Calculated properties

Compound & System & Method & Remark & Energy change on reactive adsorption of the gas-phase molecule (negative if exothermic) [eV] \\
\hline
hexafluoroacetylacetone (enol) adsorbed on GaN(0001), with OH on three in four of the top Ga atoms and H2O on the rest & coverage 0.95 per nm², reacted: split into C5HO2F6 (unbound) and H (on O), 1 O-H bond opened & ωB97M-V//r2SCAN+rVV10 & not checked against measurements; the slab has an unscreened polarization field; the surface is metastable, as it has a lower form; other products may be lower & -0.86 \\
SiF4 adsorbed on bare β-Si3N4(0001) & coverage 0.67 per nm², reacted: split into SiF3 (on N and Si) and F (on Si), 1 Si-F bond opened & RPBE-D3//r2SCAN+rVV10 & not checked against measurements; the surface is metastable, as it has a lower form; other products may be lower & -3.32 \\
CF$_2$ adsorbed on a clean amorphous HfO$_2$ surface & coverage 0.84 per nm², reacted: split into CF (on Hf and O) and F (on Hf), 1 C-F bond opened & ωB97M-V//r2SCAN+rVV10 & not checked against measurements; one small patch, and a learned potential made the glass; other products may be lower & -3.94 \\
dicobalt hexacarbonyl tert-butylacetylene adsorbed on bare TiN(111), ending in Ti & coverage 0.68 per nm², reacted: split into Co2C12H9O6 (on Ti) and H (on Ti), 1 C-H bond opened & vdW-DF2 & the same calculation in r2SCAN+rVV10 missed its lab check; other products may be lower & -11.76 \\
bare m-ZrO$_2$(001) with adsorbed SiH$_2$Cl$_2$ & coverage 0.93 per nm², reacted: split into SiH2 (on O and Zr) and 2 × Cl (on Zr), 2 Si-Cl bonds opened & r2SCAN+rVV10 & not checked against measurements; the surface is metastable, as it has a lower form; other products may be lower & -3.75 \\